[optB88-vdW] Zn2BeSeTeS (Cm, No. 8) (remark: doubtful: it includes the strain energy of another functional's geometry): formation enthalpy = -0.69 eV per atom
[PET-OMat-S (machine-learned potential)] MoHfGe4 (C2/m, No. 12), lattice parameters set to NbMoGe4 values (remark: without LO-TO splitting): maximum zone-center phonon frequency (no LO-TO splitting) = 228 cm-1
[N12] Pb2VI6 (C2/m, No. 12) (remark: doubtful: it includes the strain energy of another functional's geometry): formation enthalpy = -0.50 eV per atom
[PBEsol] NbTiGe2 (P2/m): compression modulus = 145 GPa
[BLYP+D4+SOC] Li3FrS2 (P-3m1, No. 164): θD^el = 130.8 K
[HSE06] SnRh3 (I4/mmm, No. 139): volume per atom = 14.9 Å³ per atom
[WC] Au3VNb3 (P-6m2, No. 187) (remark: not the ground state; doubtful: it includes the strain energy of another functional's geometry): enthalpy of mixing ΔH_mix from the P6/mmm end members Nb4Au3 and V4Au3 = 49.35 meV/atom
[PBEsol] hcp Ru, uniaxially strained by -3% along [11-20]: density of states within about 0.2 eV of the Fermi energy = 0.777 states/eV per atom, mean Fermi velocity ⟨vF⟩ = 6.719 10⁵ m/s, uniaxial stress σ (positive in tension) = -19.02 GPa
[revM11] CdGeN2 (I-42d): calculated VBM–CBM gap = 7.56 eV
[r²SCAN+D3(BJ)] Sn3HfO8 (Pmmm, No. 47): formation enthalpy = -2.39 eV per atom
[OFR2] TiSi3C4 (R3m, No. 160): hole conductivity effective mass (directional harmonic mean) = 0.701 mₑ
[RPA@r²SCAN] Ti3Si (Pm-3m, No. 221): formation enthalpy = -0.38 eV per atom